LDA gives He in an interstitial position (He(i)) in La3Nb2N6 in I4/mmm, #139 a binding energy of one added He atom of -0.64 eV, a volume that one added He atom takes up of 2.8 Å³ and a change of the cell's net moment with one He atom added of 0.00 μB.